First-principles data

RbAlC4 (space group P6222) by DD-r2SCANH with spin-orbit coupling => excess of the least direct gap over the band gap by DD-r2SCANH 0.13 eV
MnO (space group Cmc21) by r2SCAN+U => largest atomic moment 4.00 μB, magnetisation 0.00 T, lead of parallel spins over the best other order -171 meV per magnetic atom [experiment: MnO (Fm-3m): ordered moment = 5 μB (for Mn, neutron diffraction)]
Li11Sm2Rh3 (space group P4/mmm) by r²SCAN (remark: 4f moments left out) => net magnetic moment 0.00 μB per atom
Li<sub>2</sub>Nd (space group I4/mmm, tetragonal) by r2SCAN+rVV10 => formation energy 0.04 eV per atom